Crystal  Space group  System  Method  Remark  Energy relative to the P-3m1 order [meV/atom]
AlNbHfC  #187  P6̄m2 ordered phase, 33% dissimilar pairs  r2SCAN+SOC  doubtful: it includes the strain energy of another functional's geometry  -22.36
Ti₂CN  #156  -  GFN1-xTB (tight binding)  -  -11.39